{"formula": "gaseous Te(tBu)2", "case": "name: bis(tert-butyl)tellurium", "xc": "ωB97M-V without VV10//ωB97X-D3(BJ)", "remark": "not checked against measurements", "mean static electronic polarisability [Å³]": 21.6}
{"formula": "gaseous GaHMe2", "case": "name: hydridodimethylgallium", "xc": "ωB97M-V without VV10//ωB97X-D3(BJ)", "remark": "not checked against measurements", "mean static electronic polarisability [Å³]": 8.45}